SCAN predicts that tetragonal Y6AlSn (#123) (remark: doubtful: it includes the strain energy of another functional's geometry) has a heat of formation of -0.33 eV/atom. MS2 predicts that hexagonal HfTiAsP (#186) has a heat of formation of -1.19 eV/atom. PBEsol gives tetragonal MgPbSeS (#109) a heat of formation of -0.87 eV/atom. PBEsol gives monoclinic MgPb2SnTe3S (#6) a heat of formation of -0.50 eV/atom. PET-OMat-S+D3(BJ) (machine-learned potential) gives rhombohedral In4PAsSb2 (#160) a heat of formation of -0.06 eV/atom. MACE-MPA-0 (machine-learned potential) predicts that monoclinic Rb2KTlBr4 (#10) has a heat of formation of -1.67 eV/atom. r²SCAN predicts that rhombohedral Pb4GeCSn2 (#160) has a heat of formation of 0.56 eV/atom. PBEsol gives monoclinic Zr4VCr3Ge4 (#12) (remark: doubtful) a heat of formation of -0.58 eV/atom.